DFT results

According to PBEsol, the (110) surface of RuPt8 (I4/mmm) (17.6 Å film) has a surface formation energy of 2.13 J/m2.

According to PET-OMat-S (machine-learned potential), α-copper(II) orthovanadate (001) (P-1) (12.1 Å thick film) has a surface formation energy of 0.43 J/m2.

At the r2SCAN+D3(BJ)-ATM level, the (010) surface plane of orthorhombic lithium orthoniobate (Li₃NbO₄) (Pmn2₁) (11.2 Å thick film) shows a surface formation energy of 0.65 J/m2.

According to LDA, the (11-20) surface of BaAuGe (P-6m2) (4.4 Å film) (remark: doubtful: it includes the strain energy of another functional's geometry) has a surface formation energy of 0.98 J/m2.

At the PBEsol+D3(BJ) level, the (11-20) surface of AuCu (R-3m) (12.7 Å film) (remark: doubtful: it includes the strain energy of another functional's geometry) shows a surface formation energy of 2.16 J/m2.

According to HSE06, trigonal HgAs₂ (11-20) (P-3m1) (11.1 Å thick film) (remark: doubtful: it includes the strain energy of another functional's geometry) has a surface formation energy of 0.09 J/m2.

According to WC, monoclinic Ag₂HgSiS₃Se (010) (Cm) (11.8 Å thick film) (remark: doubtful: it includes the strain energy of another functional's geometry) has a surface formation energy of 0.40 J/m2.

According to r2SCAN, orthorhombic Co₂Ni₃As₂ (010) (Ibam) (11.0 Å thick film) has a surface formation energy of 1.57 J/m2.